Calculated properties

Formula, System, Method, Remark, +1/0 trap level above the valence band edge of amorphous In₂O₃ [eV], Depth of the (+1/0) defect level below the conduction band edge of amorphous In₂O₃ [eV], +1/0 trap level above the valence band edge of amorphous HfO₂ [eV], Depth of the (+1/0) defect level below the conduction band edge of amorphous HfO₂ [eV]
near-interfacial O_i defect in an a-HfO₂/a-In₂O₃ stack, "interface 1, 2.4 Å into a-HfO₂, bonds to 1 Hf + 2 O (q = +2) and to 2 Hf + 2 In (q = -2)", DFT-HSE06, one site in one model; the glass itself may hold the carrier; the defect moves or rebonds away from this site; this method missed its lab check, 0.76, 1.27, 1.06, 4.50